Calculated properties

O vacancy with 2 Al substituting for 2 neighboring Hf near the a-HfO$_{2}$/a-SiO$_{2}$ interface, distance from interface 1 into the amorphous HfO$_{2}$: 1.2 Å by DFT-r2SCAN (remark: one site in one model; one charge is only metastable; the glass itself may hold the carrier; a nearby site is lower; a lower state of another sort isn't counted; includes a wider rearrangement of the stack; involves a charge at which the stack's own anions bond to each other; the same calculation in HSE06 missed its lab check) → thermodynamic transition level ε(+2/0) relative to the valence band maximum of amorphous HfO$_{2}$ -0.45 eV